First-principles data

Ag₂LaSi₂ (space group I4/mmm, #139) / r2SCAN+SOC / calculated band gap: 0.00 eV